* adsorbate-free Pt (111) facet, surface Pt atom (bonded to 9 Pt, and to C of the adsorbate; 0.2 Å above the adsorbate-free surface's top heavy atom) beside intact adsorbed pyridine, coverage 0.94 per nm²: r2SCAN ΔSCF on r2SCAN+rVV10 geometries (remark: its lab check passed, but had no case like this) Pt 4f7/2 core-level binding energy (CLBE, Fermi-level reference, aligned to one measured peak) 71.31 eV, Pt 4f7/2 core-level shift with respect to the substrate line 0.24 eV, initial-state term of ΔEB(Pt 4f7/2) relative to the substrate line -0.12 eV, final-state component of the Pt 4f7/2 CLS (referenced to the substrate line) 0.36 eV